Simulation summary

triclinic ordered Ge0.3125Si0.6875 in No. 1, (313)-oriented surface
functional: DFT-r2SCAN
remark: may be polar
surface energy: 1.58 J m-2